Computed values

crystal, case, theory, remark, energy barrier for permeation from the gas phase to the highest saddle point on the most favourable path through the glass [eV], "diffusion barrier (highest point on the lowest-barrier path through the glass, relative to the lowest-energy site) [eV]", change in the permeation barrier due to zero-point motion [eV]
F-doped silicon oxide (SiOF) with 7 at.% F (amorphous Si36F8O68 model), "one Cl2 molecule, at one cell's bottleneck, in a ring of 8 Si and 8 O atoms, centred 2.44 Å from the nearest atom of the undisturbed glass, closest contact Cl to O 2.84 Å", r2SCAN+rVV10, not checked against measurements; the glass is a bond-switching model, 0.82, 1.32, 0.04